DFT results

formula	space group	system	theory	remark	specific surface energy [J m⁻²]
B2NAs	C2/m	(010) surface, 6.6 Å film	r2SCAN	doubtful: it includes the strain energy of another functional's geometry	0.34
(010) orthorhombic Ga₂ZrScGe₂ surface	#38	5.8-Å-thick slab	PBEsol	-	1.38
(101̄0) hexagonal WV₂C₃ surface	#190	4.3-Å-thick slab	PET-MAD-S 1.6 (machine-learned potential)	-	3.61
(010) orthorhombic Mo₄Ta surface	#69	4.5-Å-thick slab	PBE	-	2.66
(112̄0) hexagonal FeCo surface	#187	7.5-Å-thick slab	MACE-MPA-0 (machine-learned potential)	-	2.34
(101) tetragonal Fe₂RbAs₂ surface	#139	3.6-Å-thick slab	MACE-MPA-0 (machine-learned potential)	-	0.82
(100) orthorhombic CrTiSi₂ surface	#44	5.9-Å-thick slab	PBEsol	doubtful	2.20
(010) MoPt2-type Ni₂V surface	-	8.8-Å-thick slab	LDA	-	3.56
(010) orthorhombic LiBC₅ surface	#38	7.6-Å-thick slab	PET-MAD-S 1.6 (machine-learned potential)	-	3.57
(010) orthorhombic Cd₃MgO₄ surface	#38	8.6-Å-thick slab	PET-MAD-S 1.6 (machine-learned potential)	-	0.94
(112̄0) hexagonal PdCo surface	#187	6.6-Å-thick slab	MEAM (force field)	-	2.06
(100) orthorhombic Cd₂SeTe surface	#31	4.4-Å-thick slab	PET-OMat-S (machine-learned potential)	-	0.16
(100) FeB-type titanium monosilicide surface	-	9.7-Å-thick slab	PET-OMat-S (machine-learned potential)	-	2.28
(110) orthorhombic Pt₂CoFe surface	#47	6.6-Å-thick slab	PET-OMat-S (machine-learned potential)	-	1.75
(110) orthorhombic TiTaSi₄ surface	#22	6.2-Å-thick slab	PBE	doubtful: it includes the strain energy of another functional's geometry	2.51
monoclinic InGaO3	C2/m	(100) surface, 6.5 Å film	PBEsol+D3(BJ)	doubtful: it includes the strain energy of another functional's geometry	0.83